1. near-interface O vacancy with incorporated H in the SiO₂/Si(001) stack, 1.1 Å into the a-SiO₂ from interface 1: DFT-HSE06 (remark: one site in one model; the defect moves or rebonds away from this site; not checked against measurements) H binding energy (positive if bound) relative to interstitial H 2.3 Å into amorphous SiO₂, Fermi level at the CBM of Si 0.09 eV